tetragonal Ti3Mn2Au (P4/mmm, no. 123)
functional: DFT-r2SCAN
states at the Fermi level per eV per atom of its element (Ti 3d): 0.75
states at the Fermi level per eV per atom of its element (Mn 3d): 0.64
states at the Fermi level per eV per atom of its element (Au 5d): 0.11

cubic LaMgAuSn (F-43m, no. 216)
functional: DFT-r2SCAN
states at the Fermi level per eV per atom of its element (La 5d): 0.19
states at the Fermi level per eV per atom of its element (La 4f): 0.071
states at the Fermi level per eV per atom of its element (Au 5d): 0.020
states at the Fermi level per eV per atom of its element (Sn 5s): 0.018
states at the Fermi level per eV per atom of its element (Sn 5p): 0.16